Within r²SCAN+rVV10, HfCl4 adsorbed on a full inhibitor layer of trimethoxy(propyl)silane (bound by Si(nPr)(OMe)3 + H* → SiC5H13O2* + CH4O; 1.8 per nm²) on TiN(111) with a full monolayer of O at the next-layer N lattice sites and 1/3 ML H bonded to O (1.62 nm² surface unit cell) is found to have a shortest Cl–H distance between the molecule and an inhibitor (Cl in the molecule, H in the inhibitor) of 2.84 angstrom, a precursor Hf height above the top non-hydrogen atom of the undisturbed layer of -0.3 angstrom and a net molecular charge in the adsorbed state (Bader partitioning) of 0.01 e.

Within r²SCAN+rVV10, MoCl5 adsorbed on a full inhibitor layer of butanal (bound by butanal → C4H7O* + ½ H2; 3.8 per nm²) on bare Ru(0001) (1.57 nm² cell) (remark: it binds more strongly between the inhibitors; the adsorbed precursor is ionized, so this holds only at about one per cell) is found to have a shortest Cl–H distance between the molecule and an inhibitor (Cl in the molecule, H in the inhibitor) of 2.59 angstrom, a precursor Mo height above the top non-hydrogen atom of the undisturbed layer of 2.0 angstrom and a net molecular charge in the adsorbed state (Bader partitioning) of -0.69 e.

Within r²SCAN+rVV10, MoCl5 adsorbed on a full inhibitor layer of 1-hexyne (bound by BuCCH → C6H9* + ½ H2; 5.4 per nm²), less one molecule per cell, on clean W(110) (1.48 nm² surface unit cell) (remark: the adsorbed precursor is ionized, so this holds only at about one per cell) is found to have a shortest Cl–H distance between the molecule and an inhibitor (Cl in the molecule, H in the inhibitor) of 2.70 angstrom, a precursor Mo height above the top non-hydrogen atom of the undisturbed layer of 0.9 angstrom and a net molecular charge in the adsorbed state (Bader partitioning) of -0.62 e.